DFT results

- triclinic Eu2Cu(SO4)2(TeO3)2 in P-1, triclinic: DFT-r2SCAN magnetic moment per atom 0.62 Bohr magnetons per atom
- rhombohedral Au2CuSn in R3m, rhombohedral: DFT-r2SCAN G 7.9 GPa, Young's modulus (Y) 23.2 GPa, Poisson's ratio ν 0.46, ρ_calc 12.6 g/cm^3, bulk modulus −V(∂P/∂V) 101 GPa, Ranganathan–Ostoja-Starzewski anisotropy index 16
- rhombohedral Y8AuGe3Te4 in R-3m, rhombohedral: r²SCAN+rVV10 average atomic basin volume of yttrium from Bader analysis 16.6 Å^3, average atomic basin volume of gold from Bader analysis 36.3 Å^3, average atomic basin volume of germanium from Bader analysis 35.7 Å^3, average atomic basin volume of tellurium from Bader analysis 40.4 Å^3
- RbCeZnTe3 in Cmcm: r²SCAN+rVV10 shifted to the HSE06 gap theoretical absorption edge offset above Eg 0.69 eV, absorption threshold for vertical transitions at α = 10 μm⁻¹ 3.47 eV, optical absorption coefficient for vertical transitions at a wavelength of 589 nm 0.00 per μm, theoretical maximum power conversion efficiency of a 0.5 μm thick solar cell from direct absorption 5.1 %